Simulation summary

According to r2SCAN ΔSCF on r2SCAN+rVV10 geometries, a surface Zn atom (bonded to H, 2 F and 2 O; 0.9 Å below the adsorbate-free surface's top heavy atom) beside reacted B2H6 (rearranged) on fluorinated wurtzite-phase ZnO(10-10) carrying 11.9 F/nm² (coverage 0.75 per nm²) (remark: its lab check passed, but had no case like this; the surface is metastable, as it has a lower form; other products may be lower) has an EB(Zn 2p3/2) − EB(substrate Zn 2p3/2) of 0.65 eV, an initial-state term of ΔEB(Zn 2p3/2) relative to the substrate line of 0.12 eV and a screening component of the substrate-referenced zinc 2p3/2 binding-energy shift of 0.53 eV.